{"formula": "monoclinic (P21/c) HfO2 with Y on 12.5% of the cation sites and compensating vacancies on 3.12% of the O sites, with the dopants filling adjacent cation planes in turn, normal to the polar phase's b axis", "case": "stress-free, Hf28Y4O62 cell", "xc": "r²SCAN+rVV10", "calculated density [g/cm3]": 9.435, "effective polar phonon frequency ω_eff [1/cm]": 335}
{"formula": "bare MgO(100)", "case": "ordered monolayer of the amine C18H39N (R-NH2 → RNH2*, R = octadecyl), 3.79 molecules per nm², 1 per cell", "xc": "BEEF-vdW on rev-vdW-DF2 geometries", "remark": "this kind of calculation missed its lab check; such changes were mostly too negative", "ΔΦ (vacuum level shift, no band bending) [eV]": -1.29}